Simulation summary

r2SCAN+rVV10 predicts that a surface Rh atom (bonded to 9 Rh, and to Cl of the adsorbate; level with the adsorbate-free surface's top heavy atom; one of 6 alike) beside reacted SOCl2 (split into OS (on Rh) and 2 × Cl (on Rh)) on pristine Rh(111) (1.01 nm⁻² coverage) (remark: other products may be lower) has a minimum Rh–Rh bond length of 2.62 Å, a length of the longest rhodium–rhodium bond of 2.75 Å and an interatomic distance of the Rh-Cl bond (substrate to adsorbate) of 2.44 Å.